ordered Zr<sub>0.75</sub>Ti<sub>0.25</sub>S<sub>2</sub>, neutral zirconium vacancy in a sheet, 36-atom simulation cell | r2SCAN+D3(BJ)-ATM | valence band maximum below the vacuum level 6.7 eV
strontium selenite (SrSeO<sub>3</sub>) in Pnma, (100) surface, 6.2 Å thick film | r2SCAN+D3(BJ)-ATM | valence band maximum below the vacuum level 5.8 eV
CaMgP2Se6 in R3, sheet, 3 layers | DFT (LDA) | valence band maximum below the vacuum level 6.4 eV
Sr2CdTeO6 in C2/m, (010) surface, 8.6 Å film | DFT-HSE06 | valence band maximum below the vacuum level 7.1 eV